formula	symmetry	system	functional	volume [Å³ per atom]
Ga4In3P6As	R3m	(0001) plane strained biaxially by +3%	r²SCAN	24.0